Computed values

## Mn$_6$B$_2$C [#12]
DFT (r2SCAN) results
remark: the magnetic order is undecided
largest atomic moment: 3.13 μB
magnetisation: 0.43 T
size of the spin polarisation at Fermi level: 18 %
lead of parallel spins over the best other order: -59 meV per magnetic atom

## calcium yttrium hafnium selenide (CaY$_2$HfSe$_6$) [#43]
G0W0 from r2SCAN (with r2SCAN's spin-orbit coupling added) results
calculated least direct gap by G0W0 with spin-orbit coupling: 2.32 eV
calculated excess of the least direct gap over the band gap by G0W0 with spin-orbit coupling: 0.00 eV

## FePt$_4$Ga$_2$ intermetallic [#72]
DFT (r2SCAN) results
calculated band gap: 0.00 eV

## LaPt [I41/amd]
DFT (r2SCAN) results
magnetic moment: 0.00 μB per atom

## La$_4$CrHfRu$_2$O$_{12}$(001) slab [#14]
DFT (r2SCAN) results
remark: may be polar
surface energy: 1.69 J/m²

## lithium platinum aluminum silicide (Li$_{12}$Pt$_9$Al$_{26}$Si) [#164], (01-12)-oriented surface
r2SCAN+rVV10 results
surface energy: 1.12 J/m²

## Zn$_4$PoTe$_2$Se [#82]
HSE06+D3 results
formation energy: -0.52 eV per atom

## niobium molybdenum cobalt silicide (NbMo$_3$Co$_4$Si$_4$) [#5]
DFT (r2SCAN) results
formation energy: -0.47 eV per atom

## NaHf3N4 [R-3m], (0001) surface
DFT (PBEsol) results
work function: 2.32 eV

## Sc5ZrN4 [C2/m]
DFT (r2SCAN) results
bulk modulus: 150 GPa

## Lu(NH$_2$)$_3$(01-18) slab [#167]
HSE06, as a correction to r2SCAN results
ionisation energy by HSE06 at the most stable face: 6.14 eV
electron affinity by HSE06: 1.32 eV

## Sr$_2$HgBi intermetallic [#123], (311)-oriented surface
r2SCAN+rVV10 results
surface energy: 0.67 J/m²

## tantalum tungsten oxide (Ta$_2$W$_2$O$_{11}$) [#166]
hybrid DFT (HSE06) results
calculated least direct gap: 4.33 eV
calculated band gap with spin-orbit coupling: 4.18 eV

## lithium lanthanum palladium boride (LiLaPd$_6$B) [#131], (112)-oriented surface
DFT (r2SCAN) results
surface energy: 1.43 J/m²

## CaGa2Te4 [I-4], (101) surface
DFT (r2SCAN) results
surface energy: 0.26 J/m²

## K2BaAu4 [R-3m]
DFT (r2SCAN) results
bulk modulus: 13 GPa